Computed values

Crystal & Space group & Method & Result \\
\hline
RbNa2SbF6 & R3 & HSE & theoretical energy gap 5.96 eV \\
Sc2ZrZn3 & P4/mmm & r²SCAN & elastic tensor component C11 125 GPa; elastic tensor component C12 74.5 GPa; elastic tensor component C13 73.6 GPa; elastic tensor component C33 129 GPa; elastic tensor component C44 78.3 GPa; elastic tensor component C66 73.7 GPa \\